| crystal | theory | remark | result |
|---|---|---|---|
| Mg3W on amorphous HfO2 | r²SCAN | a learned potential made the glass; this method failed a lab check: effective work function on HfO₂ | effective work function 3.292 eV |
| monolayer ZrS2 on W(111) | r2SCAN+rVV10 | the sheet didn't stay whole | unrelaxed work of adhesion 2.585 J m-2; vertical distance between the monolayer and the surface 1.627 Å; contact work function 4.202 eV; vacuum-level shift ΔE_vac upon sheet adsorption 0.991 eV |